Calculated properties

Formula; System; Functional; Remark; Result
*CH3CH2I → *CH3CHI + *H on Ir(111) predosed with iodine to 4.8 atoms nm⁻²; periodic surface cell of 1.03 square nanometres; harmonic transition-state theory on RPBE//rev-vdW-DF2; -; log10 γ (reaction probability per gas-phase collision with the surface, no blocking by the layer, 300 °C) -21.6
reaction AlH3(N(CH3)3)* → AlH2(N(CH3)3)* + H* on Ru(0001) precovered with 1.3 hfac per nm²; 1.59 nm² cell, hfac: hexafluoroacetylacetonate; harmonic transition-state theory on optB88-vdW//rev-vdW-DF2; "the same calculation in rev-vdW-DF2 missed its lab check on clean surfaces' barriers; may be too fast, as any rise to the separated fragments isn't counted"; log10 γ (reaction probability per gas-phase collision with the surface, no blocking by the layer, 300 °C) 0.0
the reaction HCOOH* → CHOH* + O* on Mo(321) precovered with 5.4 I per nm²; 1.11 nm² cell; harmonic transition-state theory on optB88-vdW//rev-vdW-DF2; "the same calculation in rev-vdW-DF2 missed its lab check on clean surfaces' barriers; the layer rearranges into a higher form than its reference, and a lower one may exist; any barrier to entering the layer is left out"; log10 γ (reaction probability per gas-phase collision with the surface, no blocking by the layer, 300 °C) -2.0
Co(CO)4* → Co(CO)3* + CO* step on a mixed Al/Co-terminated CoAl(110) slab carrying 2.2 co-adsorbed CH3CH(CH2)CH3 per nm²; periodic surface cell of 0.91 square nanometres; harmonic transition-state theory on rev-vdW-DF2; "this method missed its lab check on clean surfaces' barriers; may be too fast, as any rise to the separated fragments isn't counted"; log10 γ (reaction probability per gas-phase collision with the surface, no blocking by the layer, 300 °C) 0.0
reaction AlH(CH3)2* → Al(CH3)2* + H* on Al-terminated γ-TiAl(110) precovered with 3.7 CH3CH(CH3)O per nm²; periodic surface cell of 1.37 square nanometres; harmonic transition-state theory on RPBE//rev-vdW-DF2; "the layer rearranges into a higher form than its reference, and a lower one may exist; the search may have missed a lower arrangement of the layer; the barrier may be far too high, as the top wasn't joined to the reactant; any barrier to entering the layer is left out; no saddle, as the path falls straight to the products; further bonds break past the saddle"; log10 γ (reaction probability per gas-phase collision with the surface, no blocking by the layer, 300 °C) -11.5
SiH2Cl2* dissociation into SiHCl2* and H* on the Si-terminated (112) surface of tetragonal WSi2 with 14.5 preadsorbed O atoms per nm²; periodic surface cell of 1.24 square nanometres; harmonic transition-state theory on rev-vdW-DF2; "this method missed its lab check on clean surfaces' barriers; the layer has a lower arrangement that the search missed; the barrier may be too high, as the path starts above the reactants' lowest state; the surface itself rearranges; the layer rearranges into a higher form than its reference, and a lower one may exist; may include a further rebuilding of the surface"; log10 γ (reaction probability per gas-phase collision with the surface, no blocking by the layer, 300 °C) -22.3
H loss from adsorbed CH3OH to give CH2OH* and H* on Rh(111) after preadsorption of 1.9 C5H5 per nm²; periodic surface cell of 1.57 square nanometres; harmonic transition-state theory on r2SCAN+rVV10//rev-vdW-DF2; "the same calculation in rev-vdW-DF2 missed its lab check on clean surfaces' barriers; any barrier to entering the layer is left out; the slab's lower magnetic state isn't used"; log10 γ (reaction probability per gas-phase collision with the surface, no blocking by the layer, 300 °C) -2.3
reaction TiCpCl3* → TiCpCl2* + Cl* on Si-terminated C54-TiSi2(111) precovered with 7.3 CH3 per nm²; periodic surface cell of 1.36 square nanometres; harmonic transition-state theory on optB88-vdW//rev-vdW-DF2; "the same calculation in rev-vdW-DF2 missed its lab check on clean surfaces' barriers; the barrier may be too high, as the path starts above the reactants' lowest state; the surface itself rearranges; counts from the reactant's rearranged layer; the top may be too high, as its layer is in a higher form than the reactant's; may include a further rebuilding of the surface; may be too fast, as any rise to the separated fragments isn't counted"; log10 γ (reaction probability per gas-phase collision with the surface, no blocking by the layer, 300 °C) -8.4
the reaction Si3H8* → SiH3SiH2SiH2* + H* on Ni-terminated δ-Ni2Si(100) (axes b < a < c) precovered with 5.7 Cl per nm²; 1.05 nm² cell; harmonic transition-state theory on rev-vdW-DF2; this method missed its lab check on clean surfaces' barriers; log10 γ (reaction probability per gas-phase collision with the surface, no blocking by the layer, 300 °C) 0.0
reaction Sc(Me-amd)Cp2* → Sc(Me-amd)(Cp)* + (Cp)* on Al/Sc-terminated Al3Sc(111) precovered with 3.4 C2H5 per nm²; 2.03 nm² cell, Me-amd: N,N'-dimethylacetamidinate; harmonic transition-state theory on r2SCAN+rVV10//rev-vdW-DF2; "the same calculation in rev-vdW-DF2 missed its lab check on clean surfaces' barriers; any barrier to entering the layer is left out; may be too fast, as any rise to the separated fragments isn't counted"; log10 γ (reaction probability per gas-phase collision with the surface, no blocking by the layer, 300 °C) -10.8
the reaction SiCl4* → SiCl3* + Cl* on Si-terminated NiSi2(111) precovered with 5.2 CH2CHCH2 per nm²; 1.15 nm² cell; harmonic transition-state theory on rev-vdW-DF2; "this method missed its lab check on clean surfaces' barriers; the layer has a lower arrangement that the search missed; the surface itself rearranges; the search may have missed a lower arrangement of the layer; the barrier may be too low, as DFT didn't follow the whole path; may be too fast, as any rise to the separated fragments isn't counted"; log10 γ (reaction probability per gas-phase collision with the surface, no blocking by the layer, 300 °C) -18.1
the reaction SiH2I2* → SiHI2* + H* on Si-terminated Mo3Si(110) precovered with 5.9 I per nm²; 1.35 nm² cell; harmonic transition-state theory on RPBE//rev-vdW-DF2; "the layer rearranges into a higher form than its reference, and a lower one may exist; any barrier to entering the layer is left out"; log10 γ (reaction probability per gas-phase collision with the surface, no blocking by the layer, 300 °C) -24.9
AlI3* dissociation to AlI2* and I* on the Al/Ni-terminated NiAl(110) surface at a preadsorbed Cl coverage of 7.5 nm⁻²; periodic surface cell of 0.94 square nanometres; harmonic transition-state theory on optB88-vdW//rev-vdW-DF2; "the same calculation in rev-vdW-DF2 missed its lab check on clean surfaces' barriers; the saddle has no imaginary mode on a rigid slab; any barrier to entering the layer is left out; may be too fast, as any rise to the separated fragments isn't counted"; log10 γ (reaction probability per gas-phase collision with the surface, no blocking by the layer, 300 °C) 0.0
the reaction IrCl(CO)3* → IrCl(CO)2* + CO* on Si-terminated IrSi(011) (axes b < a < c) precovered with 19.1 Ir per nm²; 1.57 nm² cell; harmonic transition-state theory on rev-vdW-DF2; "this method missed its lab check on clean surfaces' barriers; may be too fast, as any rise to the separated fragments isn't counted"; log10 of the reaction probability per gas-surface collision at 300 °C 0.0
AlI3* dissociation into AlI2* and I* on Al-terminated Al3Ta(110) with 8.6 preadsorbed Cl atoms per nm²; periodic surface cell of 1.4 square nanometres; harmonic transition-state theory on r2SCAN+rVV10//rev-vdW-DF2; "the same calculation in rev-vdW-DF2 missed its lab check on clean surfaces' barriers; the layer has a lower arrangement that the search missed; the surface itself rearranges; counts from the reactant's rearranged layer; may include a further rebuilding of the surface; may be too fast, as any rise to the separated fragments isn't counted"; log10 γ (reaction probability per gas-phase collision with the surface, no blocking by the layer, 300 °C) -9.6
Al(CH3)2Cl* → Al(CH3)Cl* + CH3* on Al-terminated RuAl(100) with 1.9 PF3 nm⁻² preadsorbed; periodic surface cell of 1.07 square nanometres; harmonic transition-state theory on rev-vdW-DF2; "this method missed its lab check on clean surfaces' barriers; the surface itself rearranges; may be too fast, as any rise to the separated fragments isn't counted"; log10 γ (reaction probability per gas-phase collision with the surface, no blocking by the layer, 300 °C) 0.0